DFT results

r2SCAN+rVV10 gives a surface Al atom (bonded to 3 N; 2.0 Å below the adsorbate-free surface's top heavy atom) beside intact adsorbed SiH2Cl2 on (0001)-oriented AlN with three-quarters of a monolayer of fluorine atoms, referenced to the topmost aluminum layer (at a coverage of 1.00/nm²) (remark: the slab has an unscreened polarization field; at best metastable, as a reacted form is lower; a bond of the surface opens) a shortest bond length Al-N of 1.82 Å and a longest bond length Al-N of 1.83 Å.